First-principles data

With PBEsol+SOC, we obtain for AlVCl6 in R-3 (remark: doubtful: it includes the strain energy of another functional's geometry) a mixing energy relative to VCl3 and AlCl3 in the R-3c structure of 20.01 meV/atom.